First-principles data

tetragonal Mn4Pd3Pt (I4/mmm, no. 139), uniaxial ε_[100] = -3.6%, ε_⊥ = 0 by DFT-HSE06 => electronic DOS in a window of about ±0.4 eV centered on the Fermi energy 0.253 states/eV per atom, max. atomic spin moment m_s 4.434 Bohr magnetons, ΔE vs. the undeformed cell 13.16 meV/atom, σ (uniaxial, tension positive) -7.972 GPa
hexagonal B4TiV (P6/mmm, no. 191), 1/1 SL by OFR2 => electronic DOS in a window of about ±0.4 eV centered on the Fermi energy 0.320 states/eV per atom, isotropically averaged Drude plasma energy 5.526 eV, unscreened plasma energy in the basal plane 5.662 eV, Drude plasma energy ħω_p along the c axis 5.243 eV, direction-averaged ρλ 8.957 10⁻¹⁶ Ω m², ρλ perpendicular to the c-axis 8.375 10⁻¹⁶ Ω m²
orthorhombic BaCdGe2Mg (F222, no. 22) by BEEF-vdW => electronic DOS in a window of about ±0.4 eV centered on the Fermi energy 0.373 states/eV per atom, formation energy referenced to the I4/mmm phases of BaMg2Ge2 and BaCd2Ge2 -4.897 meV/atom
rhombohedral Au3V (R-3m, no. 166) by PBEsol+SOC => electronic DOS in a window of about ±0.4 eV centered on the Fermi energy 1.003 states/eV per atom, max. atomic spin moment m_s 2.456 Bohr magnetons, maximum on-site orbital magnetic moment (absolute value) 0.055 Bohr magnetons
orthorhombic AgMgSn2Sr (F222, no. 22) by DFT-PBEsol => electronic DOS in a window of about ±0.4 eV centered on the Fermi energy 0.242 states/eV per atom
trigonal C6HfSi2V3 (P3m1, no. 156) by DFT-HSE06 => electronic DOS in a window of about ±0.4 eV centered on the Fermi energy 0.300 states/eV per atom, polycrystalline shear modulus in the Voigt-Reuss-Hill approximation 80.73 GPa, Hill-averaged Young's modulus 214.4 GPa, second-order elastic constant C11 358.9 GPa, second-order elastic constant C12 131.2 GPa, second-order elastic constant C13 131.0 GPa
tetragonal MoNiTi4 (P4/mmm, no. 123) by DFT-r2SCAN => electronic DOS in a window of about ±0.4 eV centered on the Fermi energy 1.336 states/eV per atom
Nb4S3Se5 (P3m1), +2.4% uniaxial strain along [1-100] by HISS => electronic DOS in a window of about ±0.4 eV centered on the Fermi energy 0.607 states/eV per atom
orthorhombic AgCu2Ir3Sc6 (Immm, no. 71) by DFT-PBEsol => electronic DOS in a window of about ±0.4 eV centered on the Fermi energy 0.604 states/eV per atom, polycrystalline shear modulus in the Voigt-Reuss-Hill approximation 45.03 GPa, Hill-averaged Young's modulus 121.7 GPa, highest zone-center phonon frequency of the computed cell 284.1 1/cm, formation energy referenced to the Fm-3m phases of Sc2IrCu and Sc2IrAg 1.244 meV/atom, ν_VRH 0.352
monoclinic Ag2AuO6Pd3 (P2/m, no. 10) by DFT-PBEsol => electronic DOS in a window of about ±0.4 eV centered on the Fermi energy 0.356 states/eV per atom
orthorhombic CoIrSi4Ta2Zr2 (C222, no. 21) by DFT (LDA) => electronic DOS in a window of about ±0.4 eV centered on the Fermi energy 0.866 states/eV per atom, spin polarization around the Fermi energy -3.25 %, max. atomic spin moment m_s 0.460 Bohr magnetons
orthorhombic Co2Gd2Ge5Si (Amm2, no. 38) by DFT-PBEsol => electronic DOS in a window of about ±0.4 eV centered on the Fermi energy 0.465 states/eV per atom, spin polarization around the Fermi energy -29.85 %, polycrystalline shear modulus in the Voigt-Reuss-Hill approximation 58.94 GPa, Hill-averaged Young's modulus 150.6 GPa, highest zone-center phonon frequency of the computed cell 406.5 1/cm, max. atomic spin moment m_s 6.925 Bohr magnetons
tetragonal CuMn2Ni3 (P4/mmm, no. 123), with the lattice vectors of Mn2Pd3Cu by BEEF-vdW => electronic DOS in a window of about ±0.4 eV centered on the Fermi energy 0.872 states/eV per atom, max. atomic spin moment m_s 3.887 Bohr magnetons
ZrTiTe6 (Pm) by HISS => electronic DOS in a window of about ±0.4 eV centered on the Fermi energy 0.193 states/eV per atom
orthorhombic IrMgRuTi (Imm2, no. 44) by optB88-vdW => electronic DOS in a window of about ±0.4 eV centered on the Fermi energy 0.654 states/eV per atom
tetragonal CoGe2 (I4/mcm, no. 140) by DFT-PBEsol => electronic DOS in a window of about ±0.4 eV centered on the Fermi energy 0.455 states/eV per atom, isotropically averaged Drude plasma energy 4.866 eV, unscreened plasma energy in the basal plane 5.238 eV, Drude plasma energy ħω_p along the c axis 4.021 eV, direction-averaged ρλ 12.22 10⁻¹⁶ Ω m², ρλ perpendicular to the c-axis 10.87 10⁻¹⁶ Ω m²
monoclinic FeGa2N3Zr6 (C2/m, no. 12) by HSEsol => electronic DOS in a window of about ±0.4 eV centered on the Fermi energy 0.308 states/eV per atom, spin polarization around the Fermi energy 10.92 %, max. atomic spin moment m_s 2.974 Bohr magnetons
triclinic Pt3S6Se2 (P1, no. 1) by DFT-HSE06 => electronic DOS in a window of about ±0.4 eV centered on the Fermi energy 0.277 states/eV per atom
monoclinic AgBi3Sn2 (Cc, no. 9) by DFT-PBEsol => electronic DOS in a window of about ±0.4 eV centered on the Fermi energy 0.235 states/eV per atom
orthorhombic AuBa4Mg2PtSn4 (Imm2, no. 44) by rev-vdW-DF2 => electronic DOS in a window of about ±0.4 eV centered on the Fermi energy 0.715 states/eV per atom
monoclinic BaO4 (C2/c, no. 15) by DFT (LDA) => electronic DOS in a window of about ±0.4 eV centered on the Fermi energy 0.998 states/eV per atom
Rb2KPdCl6 (I4/m) by DFT-PBEsol => electronic DOS in a window of about ±0.4 eV centered on the Fermi energy 0.313 states/eV per atom, polycrystalline shear modulus in the Voigt-Reuss-Hill approximation 5.93 GPa, Hill-averaged Young's modulus 16.23 GPa, second-order elastic constant C11 28.89 GPa, second-order elastic constant C12 17.87 GPa, second-order elastic constant C13 12.34 GPa
tetragonal AgLu2O2 (I4/mmm, no. 139) by rVV10 => electronic DOS in a window of about ±0.4 eV centered on the Fermi energy 0.185 states/eV per atom
LaYP2 (P4/mmm) by DFT (LDA) => electronic DOS in a window of about ±0.4 eV centered on the Fermi energy 0.171 states/eV per atom, formation energy referenced to the Fm-3m phases of LaP and YP 51.65 meV/atom
trigonal C5GeSi5Sn (P3m1, no. 156), pressure: 5 GPa by DFT-r2SCAN => electronic DOS in a window of about ±0.4 eV centered on the Fermi energy 0.102 states/eV per atom
monoclinic CoInO4 (P2_1/c, no. 14) by DFT-r2SCAN => electronic DOS in a window of about ±0.4 eV centered on the Fermi energy 0.339 states/eV per atom, spin polarization around the Fermi energy -92.16 %, highest zone-center phonon frequency of the computed cell 697.9 1/cm, max. atomic spin moment m_s 0.999 Bohr magnetons
monoclinic Ir3Ni2RuSc6 (C2/m, no. 12) by DFT-PBEsol (remark: doubtful: it relaxed to a cell whose proportions differ from the given one's by over 8%) => electronic DOS in a window of about ±0.4 eV centered on the Fermi energy 0.435 states/eV per atom, polycrystalline shear modulus in the Voigt-Reuss-Hill approximation 63.56 GPa, Hill-averaged Young's modulus 168.0 GPa, highest zone-center phonon frequency of the computed cell 292.8 1/cm, formation energy referenced to the P4/mmm phases of Sc2RuIr and Sc2NiIr -11.78 meV/atom, ν_VRH 0.322
hexagonal C2MoTa (P-6, no. 174) by DFT-r2SCAN => electronic DOS in a window of about ±0.4 eV centered on the Fermi energy 0.372 states/eV per atom
La2Pd2ZnHgGa4 (C222) by DFT (LDA) => electronic DOS in a window of about ±0.4 eV centered on the Fermi energy 0.614 states/eV per atom
trigonal HfS2Se2Ti (P-3m1, no. 164) by rVV10 (remark: doubtful: it relaxed to a cell whose proportions differ from the given one's by over 8%) => electronic DOS in a window of about ±0.4 eV centered on the Fermi energy 0.381 states/eV per atom
Ga6Sb3Se2S (C2/m) by SG4 => electronic DOS in a window of about ±0.4 eV centered on the Fermi energy 0.374 states/eV per atom
hexagonal AlIn2P3 (P6_322, no. 182) by DFT (LDA) => electronic DOS in a window of about ±0.4 eV centered on the Fermi energy 0.332 states/eV per atom, highest zone-center phonon frequency of the computed cell 301.6 1/cm